Simulation summary

Calculations on Ti4MoFe3 (space group P4/mmm) with DFT (r2SCAN) yield a V/N of 13 Å³ per atom.

With r2SCAN+U, we obtain for AmTiSi3O9 (space group P-6c2) a V/N of 13 Å³ per atom.

Calculations on NbMnAu2 (space group P4/mmm) with DFT (r2SCAN) yield a V/N of 17 Å³ per atom.

With r2SCAN+U, we obtain for CsTiW2O8 (space group C2/m) a V/N of 20 Å³ per atom.

With r2SCAN+U+rVV10, we obtain for molybdenum(IV) chloride (space group P-31m) a V/N of 25 Å³ per atom.

Calculations on Ti4NiC2 (space group Cmcm) with DFT (r2SCAN) yield a V/N of 12 Å³ per atom.

With DFT (r2SCAN), we obtain for Ti4NbGa3 (space group I4/mmm) a V/N of 16 Å³ per atom.

Calculations on MgCd2O3 (space group P-3m1) with DFT (r2SCAN) yield a V/N of 12 Å³ per atom.

With DFT (r2SCAN), we obtain for Y4MgPt (space group F-43m) a V/N of 28 Å³ per atom.

With r2SCAN+U+rVV10, we obtain for Ni2(SeO3)(SeO4) (space group Cm) a V/N of 15 Å³ per atom.

With r2SCAN+rVV10, we obtain for ZnAu2Br4 (space group I-42m) a V/N of 28 Å³ per atom.

Calculations on Co3OF5 (space group P-1) with r2SCAN+U yield a V/N of 11 Å³ per atom.

With DFT (r2SCAN), we obtain for NbMn2Co3 (space group Cmmm) a V/N of 13 Å³ per atom.

Calculations on Na2LiIrBr6 (space group R3) with r2SCAN+rVV10 yield a V/N of 27 Å³ per atom.

With DFT (r2SCAN), we obtain for AgScS2 (space group P3m1) a V/N of 21 Å³ per atom.

Calculations on Sc2Zr2BiSb (space group I4mm) with DFT (r2SCAN) yield a V/N of 24 Å³ per atom.